DFT results

Pb3SSeTe (space group P3m1) | GGA-PBEsol | volumetric mass density 8.202 g/cm³ | mean NN distance 3.035 Å | lattice parameter a 4.346 Å | unit cell dimension c 10.65 Å | mean Pb-site bond distance (CN = 6) 3.076 Å
RaCr2Bi2 (space group I4/mmm) | GGA-PBEsol (remark: not the ground state) | volume per atom 29 Å3/atom
MnSe (space group P-3m1) | rev-vdW-DF2 | net spin moment 0.0 μB per atom
HfPdNiAl (space group P-3m1) | rSCAN | volume per atom 15 Å3/atom
WMoS4 (space group Cmm2) | optB88-vdW | volume per atom 19 Å3/atom
Li2ZnBr2I2 (space group P1), -1% uniaxial strain along [010] | GGA-PBEsol | volume per atom 30 Å3/atom
SbOCl (space group P4/nmm) | HSE06+D3 | computed lowest direct band-gap energy E_dir 3.836 eV | median optical transition energy E_med 6.879 eV
MgTi3Cu4 (space group R-3m) | GGA-PBEsol | volume per atom 14 Å3/atom